Benchmark for LaFe2As2 (I4/mmm)

Band gap
- calculated, r2SCAN: 0.00 eV
- measured: 0 eV (ThCr2Si2 type, a metal, no gap)